DFT results

GGA-PBEsol run on tetragonal In1 La1 N1 Y2 (P4/mmm, no. 123) (remark: doubtful: the cell and its end members may not have kept one structure) finished: alloy formation enthalpy from the Pm-3m parent compounds La3InN and Y3InN = 41.95 meV atom⁻¹